{"formula": "reaction Ru(Me-amd)2* + H* → Ru(Me-amd)* + HMe-amd* on Ru(0001)", "case": "HMe-amd: N,N'-dimethylacetamidine, Me-amd: N,N'-dimethylacetamidinate", "xc": "rev-vdW-DF2", "remark": "this method missed its lab check; the path may rise further; a much lower path may exist; only an estimate, as no saddle converged", "activation barrier with respect to the separately adsorbed reactants [eV]": 1.43}
{"formula": "the reaction MoO2(CH3)Br* + H* → MoO2Br* + CH4* on Mo(321)", "xc": "optB88-vdW//rev-vdW-DF2", "remark": "the same calculation in rev-vdW-DF2 missed its lab check; only an estimate, as no saddle converged", "activation barrier with respect to the separately adsorbed reactants [eV]": 1.44}